beta-Ga₂O₃ [C2/m, monoclinic], point defect Cr(Ga), charge 0, spin 3/2, on the Ga site with 6 O at a mean 2.00 Å, about Cs symmetry, nucleus: Cr with 6 O at 1.96 to 2.04 Å, part of the defect and with the most spin by PBEsol on HSE06 geometries -> N↑ − N↓ in the atom's Voronoi cell 2.775 electrons